Calculated properties

monoclinic HfO2(001) hydroxylated to 7.6 bridged OH groups/nm², surface O atom (bonded to 2 Hf, and to Zn of the adsorbate; 0.7 Å below the adsorbate-free surface's top heavy atom; one of 2 alike) beside the adsorbed product of the step O-H* + ZnEt2 → O-ZnEt* + C2H6, areal coverage of 0.95 per square nanometer
functional: PBEsol ΔSCF on r2SCAN+rVV10 geometries
remark: its lab check passed, but had no case like this; the product may have lower forms
binding energy Eb of the oxygen 1s level with respect to the vacuum level of the surface without adsorbates (calibrated to one measured line): 534.97 eV
O 1s relative binding energy (substrate line set to zero): -0.43 eV

low-density non-crystalline SiO2, reaction Si-O + HCl → Si-Cl + H-O of one molecule with one Si-O bond, minimum encountered when sampling such bonds
functional: r2SCAN+rVV10
remark: this method missed its lab check on reaction energies; the glass is a bond-switching model
energy of the product minus that of the free molecule plus the empty glass: -0.27 eV